Computed values

| Compound | Symmetry | Functional | Formation energy [eV/atom] |
|---|---|---|---|
| Ag2Rb6OS | Fm-3m | HSE06 | -0.5 |
| Sn2Pt2Mn3 | I-42d | r²SCAN | -0.5 |